First-principles data

1. Ta3CoW2Mo3 (R3): PBEsol (remark: doubtful: it includes the strain energy of another functional's geometry) enthalpy of mixing ΔH_mix from the P3m1 end members TaWMo and TaCoMo 25.17 meV per atom